| formula | space group | system | theory | strain energy E_s [meV atom⁻¹] | mean in-plane normal stress in the tension-positive convention [GPa] |
|---|---|---|---|---|---|
| YLuO3 | P3m1 | (0001) plane strained biaxially by +3.6% | PET-OMAD-S (machine-learned potential) | 10.74 | 6.035 |
| PtNi3Cu2Al4 | P3m1 | +1% biaxial (10-10) strain at constant perpendicular cell length | PET-OMat-S (machine-learned potential) | 2.654 | 2.966 |